Simulation summary

Crystal	Space group	Case	Method	Result
WMo3S4Se4	Pm	-2% biaxial strain in the (001) plane	rev-vdW-DF2	maximum first-shell S–neighbour separation r_max 2.410 Å; out-of-plane strain ε_⊥ for the (001) orientation 0.957 %
demicheleite-(Cl) (bismuth sulfochloride)	-	under uniaxial strain of +3% in the [010] direction	PBE+D3(BJ)	maximum first-shell S–neighbour separation r_max 2.734 Å; mean transverse normal strain -1.154 %